DFT results

Formula & Symmetry & Case & Theory & Result \\
\hline
orthorhombic Li$_{2}$Ti$_{3}$Pd$_{2}$AuAl$_{3}$ & Imm2, No. 44 & - & B3LYP & volume per atom 15.8 Å³ per atom \\
rhombohedral NdCuO$_{3}$ & R$\bar{3}$c, No. 167 & - & Meep, on r²SCAN+U with the gap of HSE06 & ER of the wire-grid polarizer (WGP) at 365 nm 21.8 dB; wire-grid transmittance T at λ = 365 nm 64 % \\
tetragonal LiBe$_{2}$AlS$_{4}$ & I$\bar{4}$, No. 82 & temperature: 300, grain: 20 & DFT-r2SCAN & highest principal lattice thermal conductivity (LTC) at 300 K from an r2SCAN phonon BTE calculation 39.31 W/(m·K); isotopically pure average lattice thermal conductivity at 300 K (r2SCAN, BTE) 38.81 W/(m·K); Γ$_{4ph}$/Γ$_{total}$ of heat-carrying phonons at 300 K (r2SCAN, BTE) 5.5 %; cutoff MFP giving half of the total lattice thermal conductivity at 300 K by the BTE with the r2SCAN meta-GGA 143.5 nm; κ$_{lat}$ along the a axis at 300 K from the phonon Boltzmann equation in r2SCAN 39.31 W/(m·K); lattice thermal conductivity along the b axis at 300 K (BTE, r2SCAN) 39.31 W/(m·K) \\
(133) monoclinic KVCl$_{6}$ surface & C2/c, No. 15 & - & r²SCAN+rVV10 & surface energy γ 0.19 J/m^2 \\